Within LAK on r2SCAN geometries, an In atom (bonded to 6 O; to 5 O without the defect; 2.57 Å from the defect) at interstitial H (charge +1; as a hydroxyl; nearest metals Ga at 2.5 Å, In at 2.6 Å, Ga at 2.6 Å, In at 2.6 Å and Ga at 2.7 Å) in amorphous In-Ga oxide (In:Ga = 1:5) (remark: such values missed their lab check, which had only other elements; a learned potential made the glass) is found to have a C_Q(¹¹⁵In) of 212 MHz.
a single Ni adatom on Rh(110) was studied in RPBE (remark: the same calculation in r2SCAN+rVV10 missed its lab check on metal adatoms), where its energy of adsorption from the free atom (negative for stable adsorption) equals -3.855 eV.
The band of the bend of OH bonded to two La (mixed with the bend of OH bonded to three La; one mode per cell) at the reacting site after the step O-H* + HfCl4 → O-HfCl3* + HCl on hydroxyl-terminated hexagonal La₂O₃(0001) with a surface OH density of 10.0 nm⁻² (lateral cell size 1.2 nm²) was studied in r2SCAN+rVV10 (remark: such values missed their lab check in r2SCAN+rVV10; one of several forms of this termination; the product may have lower forms; less sure, as it couples to atoms that were held), where its harmonic frequency ω equals 477 cm⁻¹ and its harmonic frequency with H replaced by D equals 346 cm⁻¹.
Within ωB97M-V/SMD//B3LYP-D4, the breaking of the Si-Ge bond in a cluster model of SiGe, SiH(OH)₂-GeH₃, on reaction with NH₂O⁻ in the aqueous phase (3 additional explicit water molecules, 1 M etchant, associative mechanism) (remark: this method missed its lab check; the change with temperature is unreliable; ωB97M-V's barriers for Ge and SiGe are far above those from measured etch rates) is found to have a Gibbs free energy barrier at 80 °C (largest rise from the reactants or any preceding minimum) of 43.5 kJ mol⁻¹ and a log10 k (Eyring, per bond, k in s⁻¹, 80 °C, 1 M etchant) of 6.4.
The ligand transfer F* + Zn(C2H5)2 → C2H5* + ZnF(C2H5), which hands C2H5 to a top Al atom (originally bonded to 5 F) on amorphous-phase AlF₃ (lateral cell area of 1.39 nm²) was studied in rev-vdW-DF2//r2SCAN+rVV10 (remark: r2SCAN+rVV10 missed its lab check on barriers; a lower path may exist; one site of one small amorphous model; the barrier may be largely the molecule's release from another site; the saddle may be that of another motion), where its activation energy from the adsorbed state equals 0.85 eV, its ΔETS (relative to the separated reactants) equals 0.14 eV and its barrier for the reverse step, starting from the adsorbed products equals 0.04 eV.
Within rev-vdW-DF2, WBr₅(ads) on Si-terminated t-WSi₂(112) (Br precoverage = 5.6 nm⁻²) (simulation cell of 1.24 nm² in the surface plane) (remark: the surface itself rearranges; the layer rearranges into a higher form than its reference, and a lower one may exist; the layer has a lower arrangement that the search missed) is found to have a shortest Br-Si distance (adsorbate Br, surface Si) of 2.47 angstrom and a longest tungsten-bromine bond length in the adsorbate of 2.67 angstrom.
Within harmonic transition-state theory on rev-vdW-DF2, MoCl₄(a) → MoCl₃(a) + Cl(a) on the Si-terminated (110) face of Mo₅Si₃ (remark: this method missed its lab check on barriers; the path may not begin at the reactant's pose; it probably has a faster way to split) is found to have a log10 kb (s⁻¹ per site, unit coverages) at 300 °C of 0.4 and a log10 γ at 300 °C, γ = reaction probability per gas-surface collision of 0.0.
Within RPBE ΔSCF on r2SCAN+rVV10 geometries, a surface Ti atom (bonded to 5 N, and to N of the adsorbate; 0.1 Å below the adsorbate-free surface's top heavy atom) beside intact adsorbed HNEtMe on bare TiN(100) (coverage 0.86 per nm²) (remark: its lab check passed, but had no case like this) is found to have an EB(Ti 2p3/2) − EB(substrate Ti 2p3/2) of 0.13 eV.
Within binary-encounter-Bethe (BEB) theory on G0W0 levels//ωB97X-D3(BJ), gaseous TeMe(CF3) (name: methyl(trifluoromethyl)tellurium) (remark: this method missed its lab check) is found to have a peak total electron-impact ionisation cross-section of 12.7 Å².
The C–vacancy complex (C_Al–V_O) in sapphire (Al₂O₃) (spin-polarized, total moment 0 μB at charge state +1 and 1 μB at charge state 0, not the lowest-energy structure but a metastable one at charge state 0) was studied in r2SCAN (remark: one charge is never the lowest (negative U); such energies were too low in their lab check), where its Eem for electron capture at q = +1 (vertical, if radiative) equals 1.76 eV, its Franck-Condon photoionization energy for electron release from charge 0 equals 4.94 eV, its vertical emission energy for radiative capture of a hole by the defect in charge state 0 equals 2.21 eV and its vertical absorption energy for exciting a valence band electron to the defect at charge +1 equals 5.39 eV.
Within rev-vdW-DF2, the band of the O-H stretch of hydrogen-bonded OH bonded to Si (the higher in wavenumber of 2 such; one mode per cell) at the reacting site before the step In-O-H* + HfCl4 → In-O-HfCl3* + HCl (earlier: InMe3 binds at O-H and loses Me as CH4, then H2O replaces the grafted group's Me with OH, releasing CH4 (twice)) on (101) surface of α-cristobalite SiO₂ with 4.9 Q³ silanols/nm² (lateral cell size 1.6 nm²) is found to have an average length of the bonds undergoing the stretching vibration of 0.993 angstrom.
the gas-phase protolysis Rh(EtCp)(chd) + CH3OH → Rh(CH3O)(chd) + EtCpH (EtCpH: 1-ethylcyclopentadiene, chd: 1,3-cyclohexadiene) was studied in ωB97M-V//ωB97X-D3(BJ), where its Eckart κ(T) for the highest transition state at T = 100 °C equals 1, its Eckart κ(T) for the highest transition state at T = 200 °C equals 1, its Eckart κ(T) for the highest transition state at T = 300 °C equals 1 and its Eckart κ(T) for the highest transition state at T = 400 °C equals 1.
Within HSE06 on r2SCAN geometries, a Zn atom (bonded to 4 O; 3.90 Å from the defect) at an O vacancy holding one H (charge +1; as H on metal; the missing O was bonded to 2 Ga and 1 Zn; nearest metals Ga at 1.7 Å, Zn at 2.1 Å, Ga at 2.4 Å, Zn at 3.5 Å and Zn at 3.6 Å) in amorphous indium gallium zinc oxide with an atomic ratio of In:Ga:Zn = 1:1:2 (remark: such values missed their lab check; a learned potential made the glass) is found to have a ⁶⁷Zn NMR quadrupolar coupling parameter C_Q of -15.6 MHz.
Ge on Si's site next to interstitial Si in diamond cubic Si in Fd-3m (net spin 1 μB at charge +1 and 0 μB at charge 0, in a metastable form at charge +1) was studied in r2SCAN + one-dimensional multiphonon theory with HSE06 coupling (remark: it has rearranged away from the named sites; one charge is never the lowest (negative U); one vibration describes it poorly; such values missed their lab check badly, and real capture can be far faster), where its hole-capture cross section of the 0 charge state at room temperature, direct multiphonon process equals 1e-14 cm².
Within LC-ωPBE-D3(BJ)/SMD//B3LYP-D4, scission of the Sn-O bond of Sn(CH₃)₂(OH)-OSn(OH)₂CH₃ by OH⁻ in aqueous medium, with Sn(CH₃)₂(OH)-OSn(OH)₂CH₃ a cluster model of a tin-oxo resist (hydrolytic pathway, 1 M etchant, 3 added explicit waters) (remark: this method missed its lab check; rough, as its top isn't a saddle; the metal has fewer neighbors than in many solids, so may react far more easily than its film; the metal may hold too few waters; ωB97M-V's barriers on metals are below measured ones; forms with a further bridge, which can be much lower, were left out) is found to have a Gibbs free energy barrier at 25 °C (largest rise from the reactants or any preceding minimum) of 13.9 kJ mol⁻¹ and a log10 k (Eyring, per bond, k in s⁻¹, 25 °C, 1 M etchant) of 10.4.
Within r2SCAN, an O atom (bonded to 2 Ga and 1 Zn; 1.61 Å from the defect) at interstitial H (charge +1; as a hydroxyl; nearest metals Zn at 2.5 Å, Ga at 2.5 Å, Ga at 2.6 Å, Zn at 2.6 Å and Ga at 2.7 Å) in amorphous indium gallium zinc oxide with an atomic ratio of In:Ga:Zn = 1:4:1 (remark: not checked against measurements; a learned potential made the glass; without the cell's charged background, about 0.2 eV higher per unit of positive charge; with the core hole its sign may differ) is found to have an initial-state contribution to the O 1s binding energy shift from the average over O atoms in the defect-free film of -0.10 eV and a change in the atom's initial-state O 1s binding energy on introducing the defect of 0.72 eV.
a Si dangling bond (backed by three Si) near the interface of HfO2 on Si(001) (0.7 Å into the Si from interface 2, the lower (001) face of Si against HfO2, total charge 0, reaction: Si-Cl + H2O → Si-OH + HCl) was studied in RPBE (remark: one path at one site in one model; an end point may not be fully relaxed; the climb out of an intermediate well exceeds this barrier; more than one step, with one saddle converged; not checked against measurements), where its Ea,fwd equals 0.88 eV.
Within DD-RSH-CAM, Ni on Ba's site in rhombohedral BaTiO3 in R3m (remark: less sure for a partly filled d or f shell; this method missed its lab check) is found to have an E(2+/+) - E_VBM of 0.53 eV, an E_CBM - E(2+/+) of 4.66 eV, an E(+/0) - E_VBM of 1.06 eV and an E_CBM - E(+/0) of 4.13 eV.
An O atom (bonded to 1 Ga and 2 Zn; 3.59 Å from the defect) at interstitial H (charge -1; as a hydroxyl; nearest metals Zn at 2.3 Å, Zn at 2.4 Å, Ga at 2.6 Å, In at 2.6 Å and In at 3.0 Å) in amorphous indium gallium zinc oxide with an atomic ratio of In:Ga:Zn = 1:3:2 was studied in LAK on r2SCAN geometries (remark: such values missed their lab check; a learned potential made the glass; metals trap two of the electrons, and in HSE06 such forms are almost never as stable as charge +1), where its ¹⁷O quadrupole coupling C_Q (eQV_zz/h) equals 4.86 MHz.
An O atom (of a hydroxyl; neighbours Zn at 2.07 Å (which has 5 O), In at 2.23 Å (6 O), In at 2.30 Å (6 O); H at 0.986 Å; 0.99 Å from the defect) at interstitial H (charge +1; as a hydroxyl; nearest metals In at 2.3 Å, Zn at 2.5 Å, In at 2.6 Å, Zn at 3.0 Å and In at 3.1 Å) in amorphous indium gallium zinc oxide with an atomic ratio of In:Ga:Zn = 2:1:3 (broadening width 1 eV, energies corrected to reproduce the experimental peak in ZnO) was studied in r2SCAN with a full core hole (remark: not checked against measurements; a learned potential made the glass), where its O K-edge absorption cross section at the 1st of 2 peaks equals 1.45 Mb and its oxygen K-edge photoabsorption cross section at peak 2 of 2 equals 1.15 Mb.
Within RPBE, the F–O complex (F_S–O_S) in molybdenite (MoS₂) in No. 194 (2H, expt. lattice constants, q = -1, Cs defect symmetry) is found to have an average O–Mo bond length over 3 bonds to the defect O of 2.057 angstrom and an average F–Mo bond length over 2 bonds to the defect F of 2.165 angstrom.
the second transition state in the aqueous cleavage of the Zr-O bond of Zr(OSiH3)2(OH)-OSiH3 (a cluster model of a silicate of Zr) by HF with H3O⁺ (3 further explicit waters, etchant at 1 mol/L, its parts already together, a path on which the metal first binds the new group; at this point: 2 H transfers) was studied in B3LYP-D4/C-PCM, where its Zr-O bond distance (bond to the leaving group) equals 2.008 angstrom and its modulus of the imaginary frequency ωi equals 35 cm⁻¹.
Within rev-vdW-DF2, SiH/Ir(100) (simulation cell of 1.19 nm² in the surface plane) is found to have a φ (coverage 7.6 nm⁻²) of 4.77 eV, an average Bader charge per adsorbate at a coverage of 7.6 nm⁻² of 0.97 e, a φ (coverage 8.4 nm⁻²) of 4.67 eV, an average Bader charge per adsorbate at a coverage of 8.4 nm⁻² of 1.02 e, a φ (coverage 10.1 nm⁻²) of 4.39 eV and an average Bader charge per adsorbate at a coverage of 10.1 nm⁻² of 1.12 e.
Within r2SCAN, a Sb-for-Ru substitution (Sb_Ru) in intermetallic RuAl in No. 221 (chemical-potential range limited by precipitation of the pure elements or by vacancies forming spontaneously, without other compounds as competing phases) (remark: not checked against measurements; may not be converged with the cell's size) is found to have a solution energy of Sb under Ru-rich conditions, relative to bulk Sb of 1.48 eV and a solution energy of Sb under Al-rich conditions, relative to bulk Sb of 0.06 eV.